Simulation summary

According to DFT-r2SCAN, a neutral Ga vacancy (4-fold site) in YPtGa3 (I-4m2) (25-atom cell) has a DOS near E_F (about ±0.4 eV) of 0.435 states/eV per atom.
At the DFT-PBE level, a (010) thin film of titanium monosilicide (about 8 Å thick, with Mo for the outermost Ti) shows an average nearest-neighbor distance of 2.641 Å, a thickness t measured between outermost atomic centres of 6.356 Å and a d_NN between a substituted site and the rest of the film of 2.641 Å.